Simulation summary

TiRhAuSn (F-43m) / HSE06 / DOS near EF (about ±0.2 eV) 0.491 states/eV per atom / Fermi velocity averaged over the Fermi surface 4.285 10⁵ m/s
Nb2PdTe6 (C2/m), ε_[010] = -4.5%, uniaxial / MS-B86bl / DOS near EF (about ±0.2 eV) 0.236 states/eV per atom
BSiTi3 (Cmcm), at a pressure of 4 GPa / PBEsol / DOS near EF (about ±0.2 eV) 0.655 states/eV per atom
O4TiV (I-4m2), +1.5% equibiaxial strain in (001), other strain components zero / LAK / DOS near EF (about ±0.2 eV) 0.569 states/eV per atom / spin polarisation of the electronic states near the Fermi level 100 % / maximum local spin moment 1.067 μB